Simulation summary

HSE06-D3//r2SCAN+rVV10 predicts that hexafluoroacetylacetone (enol) adsorbed on amorphous SiO2 with 2.1 OSiMe3 and 2.1 OH per nm² (intact molecule, surface coverage 0.69 nm^-2) (remark: not checked against measurements; one small patch, and a learned potential made the glass; the surface is metastable, as it has a lower form) has an adsorption energy E$_{ads}$ (negative = exothermic) of -0.51 eV.